Q: What does DD-PBE0 on HSE06 geometries give for the complex formed by titanium incorporated on the silicon sublattice and antisite silicon on the carbon sublattice in 4H-SiC (P6_3mc, #186) (4H polytype, charge -1, spin 1/2, on the quasi-cubic site of C and the quasi-cubic site of Si, about Cs symmetry, nucleus: Si with 4 C at 1.83 to 1.95 Å and 1 Ti at 2.64 Å, 2.64 Å from the atom with the most spin, mean of 2 alike) (remark: rough, as it's sensitive to the k-mesh; the isotropic part lacks core polarization)?
A: The isotropic ²⁹Si hyperfine parameter A_iso is -12.3 MHz and the anisotropic HF interaction constant b for ²⁹Si (defined by A∥ = a + 2b) is -0.68 MHz.

Q: What does PBEsol on HSE06 geometries give for the complex formed by the nitrogen interstitial and a substitutional bismuth impurity in c-Si (charge +1, spin 1/2, about Cs symmetry, nucleus: Si with 3 Si at 2.34 Å and 1 Bi at 2.71 Å, 6.0 Å from the atom with the most spin) (remark: sensitive to the k-mesh; the isotropic part lacks core polarization)?
A: The isotropic ²⁹Si hyperfine parameter A_iso is -44.2 MHz and the anisotropic HF interaction constant b for ²⁹Si (defined by A∥ = a + 2b) is -15.9 MHz.

Q: What does hybrid DFT (HSE06) give for interstitial Ir in α-quartz SiO2 (P3221) (charge 0, spin 1/2, about C1 symmetry, nucleus: Si with 4 O at 1.64 to 2.03 Å and 1 Ir at 2.25 Å, 2.25 Å from the atom with the most spin) (remark: the isotropic part lacks core polarization)?
A: The isotropic ²⁹Si hyperfine parameter A_iso is 34.3 MHz and the anisotropic HF interaction constant b for ²⁹Si (defined by A∥ = a + 2b) is 0.82 MHz.

Q: What does PBEsol on HSE06 geometries give for Ir on Si's site in beta-Si3N4 (P63/m) (charge 0, spin 1/2, about Cs symmetry, nucleus: Si with 4 N at 1.71 to 1.72 Å, 3.14 Å from the atom with the most spin) (remark: the isotropic part lacks core polarization)?
A: The isotropic ²⁹Si hyperfine parameter A_iso is -13.5 MHz and the anisotropic HF interaction constant b for ²⁹Si (defined by A∥ = a + 2b) is -1.68 MHz.